Simulation summary

formula & space group & case & method & remark & highest Γ-point phonon frequency [1/cm] \\
\hline
ZrW2 & Fd-3m & -2.4% biaxial strain in the (001) plane & MACE-MPA-0 (machine-learned potential) & without LO-TO splitting & 203 \\